Calculated properties

| Crystal | Space group | Functional | Density of states within about 0.2 eV of the Fermi level [states/eV per atom] |
|---|---|---|---|
| HfNb$_3$C$_2$N$_2$ | Pmmm, #47 | r2SCAN+SOC | 0.379 |
| MgNiSi | P4/nmm | M06-SX | 0.324 |
| Pd$_3$In$_2$ | I4/mmm, #139 | HSE06 | 0.280 |
| PdAg$_8$ | I4/mmm, #139 | r²SCAN | 0.246 |